reaction Ru(acac)2(CO)2* → Ru(acac)(CO)2* + acac* on Ru(0001) precovered with 5.7 NH per nm², 1.59 nm² cell, acac: acetylacetonate; harmonic transition-state theory on optB88-vdW//rev-vdW-DF2 (remark: the same calculation in rev-vdW-DF2 missed its lab check on clean surfaces' barriers; DFT didn't follow the whole path; may be too fast, as any rise to the separated fragments isn't counted); log10 of the rate constant of the forward reaction in s⁻¹ at 200 °C 6.7; log10 of the rate constant of the forward reaction in s⁻¹ at 300 °C 8.0; log10 of the rate constant of the forward reaction in s⁻¹ at 400 °C 9.0
melt-quenched amorphous InGaZnO4 (quench rate 270 K/ps), O atom (bonded to 1 In, 1 Ga and 2 Zn; 2.87 Å from the defect) at interstitial H (charge +1; as a hydroxyl; nearest metals Zn at 2.5 Å, Ga at 2.6 Å, In at 2.6 Å, Zn at 2.9 Å and In at 3.1 Å); LAK on r²SCAN geometries (remark: such values missed their lab check; a learned potential made the glass); ¹⁷O quadrupole coupling C_Q (eQV_zz/h) 2.32 MHz
gaseous InH2(NMe2), name: (dimethylamido)dihydridoindium; ωB97M-V//ωB97X-D3(BJ); N 2p contribution to the orbital from which the electron is removed in vertical ionisation 71 %; H 1s contribution to the orbital from which the electron is removed in vertical ionisation 18 %; In 5p contribution to the orbital from which the electron is removed in vertical ionisation 6 %; r_rms (ionized orbital, vertical ionization) 1.5 angstrom
gas-phase dissociative ionization e⁻ + NEt3 → CH3CH2N(CH2CH2)CH2CH3 + H⁺ + 2 e⁻, parent molecule: triethylamine; ωB97M-V//ωB97X-D3(BJ); thermochemical reaction threshold ΔE(0 K) 17.72 eV
a Si dangling bond (backed by three O) near the interface of SiO2 on Si(001) under 1.5% biaxial compression, 3.3 Å into the amorphous SiO2 from interface 2; HSE06 (remark: one site in one model); total spin magnetisation in charge state -1 0.00 μ_B; nearest-neighbor distance of the Si atom, to O, charge state -1 1.66 angstrom; IAO charge of the Si atom, charge state -1 1.27 e
interstitial H near the interface of SiO2 on Si0.75Ge0.25(110) strained to Si, 0.1 Å into the Si0.75Ge0.25 from interface 2, bonded to 2 Si at charge +1, bonded to 1 Si at charge -1; r2SCAN (remark: one site in one model; its depth differs with its charge; the same calculation in HSE06 missed its lab check); effective correlation energy U (negative for negative-U behavior), charge state 0 -0.30 eV
uncovered (0001) face of cobalt, O atom (in ClMoO2; bonded to Mo, and to 3 Co of the surface) of reacted MoO2Cl2 (split into ClMoO2 (on Co) and Cl (on Co)), adsorbed at an areal density of 1.19/nm²; RPBE ΔSCF on r²SCAN+rVV10 geometries (remark: its lab check passed, but had no case like this; other products may be lower); binding energy of the O 1s photoemission line (zero at the Fermi level, calibrated using one measured line) 530.55 eV
wurtzite GaN with Zn on 25% of the cation sites and Hf on 25% of the cation sites, stress-free, one quasi-random Ga24Zn12Hf12N48 cell, uniform polarization reversal through the layered hexagonal structure; r²SCAN+rVV10; V‡ per cation site 23.85 Å3; c/a ratio at the transition state 1.347; calculated energy gap (at the transition state) 1.34 eV
CH3Br adsorbate on NbSi2(10-12), Si-terminated; detailed balance with unit sticking on optB88-vdW//rev-vdW-DF2 (remark: the same calculation in rev-vdW-DF2 missed its lab check on binding energies); log₁₀ of the desorption rate coefficient in s⁻¹ at 200 °C 10.2; log₁₀ of the desorption rate coefficient in s⁻¹ at 300 °C 11.0; log₁₀ of the desorption rate coefficient in s⁻¹ at 400 °C 11.5
the reaction CH3C* → CH3* + C* on Al-terminated Al3Ta(110); RPBE//rev-vdW-DF2; reaction barrier measured from the adsorbed reactant 2.03 eV
Cl at the coincidence-lattice interface between Ir(111) and Si-terminated 3C-SiC(111), lowest-energy site, one solute atom per 0.77 nm², 4:3 surface unit cell match, twist angle 30°, SiC strain 1.9% and 1.9%; r2SCAN (remark: an idealized interface, with no sites tried inside the SiC); minimum Cl-Si distance from the solute 2.14 angstrom; minimum Cl-Ir distance from the solute 2.32 angstrom; minimum Cl-C distance from the solute 2.94 angstrom; Cl solute charge from Bader analysis -0.63 e; magnetic moment of the Cl solute (Hirshfeld) 0.00 μ_B; atomic volume of the Cl solute (Voronoi) 16.2 Å3
otherwise H-covered 4H-SiC(0001), reaction H(g) + CH3* → CH2* + H2(g) (abstraction by a radical) at a surface Si atom, H on an adjacent Si, 0.98 nm² surface cell; ωB97M-V//r²SCAN+rVV10 (remark: not checked against measurements); ΔE_rxn from the separated reactants to the separated products -0.04 eV